At the PBEsol ΔSCF on r²SCAN+rVV10 geometries level, a C atom (in CH3; bonded to 3 H, and to Si of the surface; one of 2 alike) of reacted InMe3 (split into CH3In (on N) and 2 × CH3 (on Si)) on pristine (10-10) facet of β-phase Si3N4 (at a coverage of 0.76/nm²) (remark: its lab check passed, but had no case like this; other products may be lower) shows a C 1s BE (vs. E_vac of the adsorbate-free surface, one-point calibration to experiment) of 290.37 eV. At the ωB97M-V/C-PCM//B3LYP-D4 level, the aqueous oxidation of the Ge-Ge bond of GeH3-GeH3 (a cluster model of germanium) by H2O2 with HCl (3 further explicit waters, etchant at 1 mol/L, its parts already together, one-step oxidation) (remark: this method missed its lab check; the change with temperature is unreliable; probably too high, as this functional overestimates saddles with a long O-O bond; ωB97M-V's barriers for Ge and SiGe are far above those from measured etch rates) shows a log10 of the pseudo-first-order Eyring rate constant per bond in s⁻¹ at 80 °C and 1 mol/L preassociated etchant of -10.9. According to r²SCAN on HSE06 geometries, the Ga-Zn pair (Ga_Al–Zn_Al) in alpha-Al2O3 (R-3c) (charge 0, spin 1/2, about C1 symmetry, nucleus: O with 3 Al at 1.84 to 1.92 Å and 1 Zn at 2.16 Å, 2.66 Å from the atom with the most spin) (remark: HSE06, which gave the structure, may spread the hole too far) has a nuclear quadrupole coupling constant of ¹⁷O of 2.59 MHz and a net unpaired spin inside the atomic Voronoi polyhedron of 0.039 electrons. At the PBEsol on HSE06 geometries level, the N-Sn pair (N_O–Sn_Hf) in baddeleyite-type HfO2 (charge +2, spin 1/2, on the O site with 3 Hf at a mean 2.08 Å, about C1 symmetry, nucleus: Sn with 6 O at 2.01 to 2.21 Å, part of the defect, 3.15 Å from the atom with the most spin) (remark: the isotropic part lacks core polarization) shows a Fermi contact term of the ¹¹⁹Sn hyperfine interaction of 0.84 MHz and an A_dip(¹¹⁹Sn) (A∥ = A_iso + 2A_dip) of -0.82 MHz.